α-cristobalite SiO2(101) with 4.9 single silanols per nm², Si atom (in C6H18ClSb2Si2; bonded to 3 C and Sb; one of 2 alike) of the adsorbed product of the step O-SbCl2* + Sb(SiMe3)3 → O-SbCl(Sb(SiMe3)2)* + SiMe3Cl (earlier: SbCl3 binds at O-H and loses Cl as HCl), coverage 0.61 per nm²
functional: r²SCAN ΔSCF on r²SCAN+rVV10 geometries
remark: its lab check passed, but had no case like this; the product may have lower forms
ΔBE_initial(Si 2p3/2) vs. substrate peak: -2.06 eV